First-principles data

At the DFT-PBEsol level, the band of the bend of SiH bonded to three Si (2 modes per cell) at the reacting site after the step SiH2Cl2(g) → SiHCl2* + H* (at an adatom and the nearest rest atom (bare Si and bare Si)) on clean Si(111)-2×2 with adatoms (1.5 nm² cell) (remark: not checked against measurements; the product may have lower forms; rough, from few k-points) shows an IR band intensity per simulation cell (sum over both field directions parallel to the surface) of 570 km/mol.
At the rev-vdW-DF2 level, the reaction TiO(CH3CH(CH3)O)2* → Ti(CH3CH(CH3)O)2* + O* on N/Ti-terminated TiN(100) (remark: this method missed its lab check) shows a forward activation barrier from the adsorbed reactant of 2.62 eV.
According to PBE0-D3(BJ)/SMD//B3LYP-D4, the aqueous reaction of HF with SiF3–NHSiH3 (a molecular model of silicon nitride) to cleave the Si–N linkage (microsolvated by 2 extra waters, 1 mol/L etchant, associative route) (remark: this method missed its lab check) has a relative Gibbs energy of the post-reaction complex (25 °C, separated reactants as zero) of -53.7 kJ/mol.
At the HSE06 ΔSCF on r2SCAN+rVV10 geometries level, a C atom (bonded to 3 H and C) of intact adsorbed BuSH on clean m-HfO2(-111) (surface coverage 0.76 nm⁻²) (remark: not checked against measurements) shows a core-level C 1s binding-energy shift (relative to C bonded to 3 H and C in gaseous BuSH) of -0.87 eV.
At the DFT-PBEsol level, the band of the C-C stretch of CH bonded to two C and Co (mixed with the bend of CH bonded to two C and Co; the higher in wavenumber of 2 such; 2 modes per cell) at the reacting site after the step CoCp(CO)2 → Co(C5H5)(CO)* + CO* on bare Mo(110) (1.1 nm² cell) (remark: the product may have lower forms) shows an average bond length for the stretching mode of 1.432 Å.
According to r2SCAN on r2SCAN+rVV10 geometries, a Co atom (bonded to 5 C and Co; one of 2 alike) of intact adsorbed dicobalt hexacarbonyl tert-butylacetylene on monoclinic ZrO2(-111) hydroxylated to 4.5 bridged OH groups/nm² (surface coverage 0.75 nm⁻²) (remark: at best metastable, as a reacted form is lower; less sure, as electrons probably drifted into a level that the hole pulls down) has a Bader charge on Co in the core-hole state, including the charge of the hole of 0.39 e and an adsorbate Bader electron gain in the core-hole state (overstates charge transfer) of 0.11.
According to harmonic transition-state theory on rev-vdW-DF2, the reaction Rh(acac)(CO)2* → Rh(acac)(CO)* + CO* on Rh(111) precovered with 3.8 CO per nm² (1.57 nm² cell, acac: acetylacetonate) (remark: this method missed its lab check on clean surfaces' barriers; may be too fast, as any rise to the separated fragments isn't counted) has a lg(k_fwd/s⁻¹) at 200 °C of 9.4, a lg(k_fwd/s⁻¹) at 300 °C of 10.0, a lg(k_fwd/s⁻¹) at 400 °C of 10.4 and a log10 of the reactive sticking probability at 300 °C, assuming no blocking by the layer of 0.0.
At the binary-encounter-Bethe (BEB) theory on G0W0 levels//ωB97X-D3(BJ) level, gaseous VCl (name: vanadium monochloride) (remark: not checked against measurements) shows a kiz (Maxwellian, Te = 2 eV) of 6.4e-16 m³/s, a kiz (Maxwellian, Te = 3 eV) of 3.8e-15 m³/s, a kiz (Maxwellian, Te = 5 eV) of 1.9e-14 m³/s and a kiz (Maxwellian, Te = 10 eV) of 7.6e-14 m³/s.
According to r2SCAN with half a core hole, an O atom (neighbours Ga at 1.85 Å (which has 4 O), Zn at 1.99 Å (4 O), In at 2.07 Å (4 O); 2.1 Å from the defect) at an O vacancy (charge +2; the missing O was bonded to 2 In and 1 Zn; nearest metals In at 2.5 Å, In at 2.5 Å, Zn at 2.6 Å, Ga at 2.7 Å and Ga at 3.4 Å) in amorphous indium gallium zinc oxide with an atomic ratio of In:Ga:Zn = 2:1:1 (broadening = 1 eV, energy calibrated to expt. ZnO peak) (remark: not checked against measurements; a learned potential made the glass) has an O K-edge σ_abs at peak 1 of 3 of 1.26 Mb, an absolute height of the 2nd of 3 peaks in the oxygen K-edge absorption spectrum of 0.57 Mb and an oxygen K-edge X-ray absorption cross section at peak 3 of 3 of 0.58 Mb.
According to DFT (LDA), an α-In2Se3-type monolayer of AlGaSSe2 (Se-Al-S-Ga-Se from the bottom) (the polar form is the one with its fourfold metal below, uniform polarization reversal at fixed lattice) (remark: not checked against measurements) has a switching barrier, polar → reversed form of 19.21 meV per 5-atom cell and an energy barrier for back-switching from the reversed polarization of 405.73 meV per 5-atom cell.
According to HSE06 on r2SCAN geometries, an O atom (bonded to 3 In and 1 Zn; 2.43 Å from the defect) at an O vacancy with one H 4.2 Å away (charge +1; as H on metal; the missing O was bonded to 3 In and 1 Zn; the metals nearest to the vacant site are In at 2.0 Å, In at 2.3 Å, In at 2.5 Å, Zn at 2.6 Å and Zn at 2.6 Å) in amorphous indium-zinc oxide (1:1 In:Zn) (remark: such values missed their lab check; a learned potential made the glass) has an oxygen-17 quadrupolar coupling C_Q of -2.83 MHz.
According to DFT (r2SCAN), an O atom (bonded to 2 In and 1 Ga; 2.74 Å from the defect) at interstitial H (charge +1; as a hydroxyl; nearest metals Ga at 2.4 Å, Ga at 2.5 Å, Ga at 2.7 Å, Ga at 2.7 Å and In at 3.5 Å) in amorphous In-Ga oxide (In:Ga = 1:5) (remark: not checked against measurements; a learned potential made the glass; includes a lasting rearrangement of the glass; without the cell's charged background, about 0.2 eV higher per unit of positive charge; with the core hole its sign may differ) has an initial-state contribution to the O 1s binding energy shift from the average over O atoms in the defect-free film of -0.11 eV and an initial-state contribution to the O 1s binding energy shift, referenced to the same atom with no defect present of 0.03 eV.
At the hybrid DFT (HSE06) level, a Ga–vacancy defect pair (Ga(Ge)–V(O)) in tetragonal GeO2 (charge 0, spin 1/2, about Cs symmetry, nucleus: Ge with 6 O at 1.88 to 1.90 Å, 3.41 Å from the atom with the most spin) (remark: this charge is never the stable one; the isotropic part lacks core polarization) shows an isotropic component of the germanium-73 hyperfine tensor of -37.8 MHz and a ⁷³Ge anisotropic hf coupling A_aniso (A∥ = A_iso + 2A_aniso) of -1.23 MHz.
At the harmonic transition-state theory on rev-vdW-DF2 level, the reaction Ir(CH2CHCH2)(CO)3* + H* → Ir(CO)3* + CH3CHCH2* on Ir(100) (remark: this method missed its lab check on barriers; only an estimate, as no saddle converged) shows a log10 k_fwd (s⁻¹ per site, unit coverages) at 200 °C of 5.4, a log10 k_fwd (s⁻¹ per site, unit coverages) at 300 °C of 6.7, a log10 k_fwd (s⁻¹ per site, unit coverages) at 400 °C of 7.6 and a log10 of the site-normalized backward rate constant in s⁻¹ at unit coverages, 300 °C of 7.0.
According to DD-r2SCAN, the O self-interstitial in A-La2O3 (total magnetic moment 0 μB for q = 0 and 1 μB for q = -1, metastable configuration at q = 0) (remark: a lower electronic state was found; one charge is never the lowest (negative U); one vibration describes it poorly; from an extrapolated curve; such barriers missed their lab check, and real ones can be far lower) has an electron capture barrier Eb (classical, CCD, initial charge state q = 0) of 0.05 eV and a Marcus-theory energy barrier to electron capture, initial charge 0 of 0.00 eV.
At the r2SCAN with semicore states level, a Ga atom (bonded to 5 O at 1.86 to 2.01 Å) in amorphous In-Ga oxide (In:Ga = 3:1) (defect-free, quenched sample 5) (remark: such values missed their lab check; a learned potential made the glass) shows a ⁷¹Ga C_Q of 8.8 MHz.
At the r2SCAN+rVV10//rev-vdW-DF2 level, the reaction Ni(Cp)* + H* → Ni* + CpH* on Al-terminated NiAl(100) (remark: this method puts whole depositions too far uphill) shows a ΔrE for separately adsorbed species of 0.48 eV.
At the DFT (r2SCAN) level, an In atom (bonded to 6 O; 3.12 Å from the defect) at an O vacancy with one H 6.0 Å away (charge -1; as H on metal; the missing O was bonded to 1 In and 2 Ga; the metals nearest to the vacant site are In at 2.0 Å, Zn at 2.3 Å, Ga at 2.5 Å, Ga at 3.0 Å and In at 3.1 Å) in amorphous indium gallium zinc oxide with an atomic ratio of In:Ga:Zn = 2:3:1 (remark: such values missed their lab check, which had only other elements; a learned potential made the glass; it may ionize in a larger cell; metals trap two of the electrons, and in HSE06 such forms are almost never as stable as charge +1) shows an indium-115 quadrupolar coupling C_Q of 226 MHz and an EFG asymmetry parameter η of 0.47.
According to HSE06-D3(BJ)//r2SCAN+rVV10, the ligand transfer Cl* + Al(CH3)3 → CH3* + AlCl(CH3)2, which hands CH3 to a top Cu atom (originally bonded to 3 Cl) on (110) facet of CuCl (in-plane supercell area: 1.60 nm2) (remark: not checked against measurements; the product has a lower form; the whole slab distorted, so it may not be the real surface) has a ΔE (most strongly bound state found → separated products) of 1.92 eV.
At the RPBE at r2SCAN's lattice level, C on O's site next to Li on Ga's site in β-Ga2O3 [C2/m] (charge +2, at a 6-fold site of Ga, 3-fold site of O and a 4-fold site of O, C1 symmetry, local vibrational mode: the highest of 3, mainly a stretch of O-C) (remark: its lab check passed, but had no case like this; the structure may be metastable in r2SCAN) shows a harmonic vibrational frequency of 1313 cm-1.
According to binary-encounter-Bethe (BEB) theory on G0W0 levels//ωB97X-D3(BJ), gaseous S(NEt2)2 (name: bis(diethylamido)sulfur) (remark: not checked against measurements) has a 70 eV total electron ionisation (EI) cross-section of 32.9 Å², a 100 eV total electron ionisation (EI) cross-section of 31.8 Å², a 200 eV total electron ionisation (EI) cross-section of 24.9 Å², a 500 eV total electron ionisation (EI) cross-section of 14.4 Å² and a 1000 eV total electron ionisation (EI) cross-section of 8.71 Å².
According to HSE06-D3(BJ)//r2SCAN+rVV10, the reaction O-WF5* + MeNH2 → O-WF4(NHMe)* + HF (co-reactant's ligand exchange; following O-H* + WF6 → O-WF5* + HF; the grafted W is bonded to one O of the surface) on low-cristobalite SiO2(101) carrying 4.9 single (Q³) SiOH groups per 100 Å² (computational cell spanning 1.63 nm^2) has a calculated electronic gap of the thin slab model with its surface states prior to the reaction step of 4.51 eV, a highest occupied level of the slab relative to the vacuum level before the reaction of -9.41 eV, a pre-reaction slab LUMO (vs. vacuum) of -4.90 eV, a calculated E_gap (thin slab, incl. surface states, after reaction, any gas product removed) of 4.21 eV, a position of the slab's highest filled level on the vacuum scale following the reaction and release of any volatile product of -8.47 eV and a lowest unoccupied energy level of the product slab with respect to vacuum, without any gaseous by-product of -4.25 eV.
According to DFT (r2SCAN), Mo on Ga's site in zinc-blende GaAs [F-43m] (net spin 1 μB at charge 0 and 0 μB at charge -1) (remark: the spin is unsure; one charge would lose its carrier to a band; such energies were too low in their lab check) has an Eem for hole capture at q = -1 (vertical, if radiative) of 0.95 eV.
At the HISS level, C on O's site with added H near the interface of amorphous SiO2 on amorphous InGaZnO4 (1.7 Å into the amorphous InGaZnO4 from interface 1) (remark: one site in one model; the passivant doesn't stay bonded at the defect; a nearby site is lower; a lower state of another sort isn't counted; includes a wider rearrangement of the stack; an unsure charge correction; its depth differs with its charge; the same calculation in HSE06 missed its lab check) shows a thermodynamic transition level ε(+7/-1) relative to the valence band maximum of amorphous InGaZnO4 of 3.21 eV.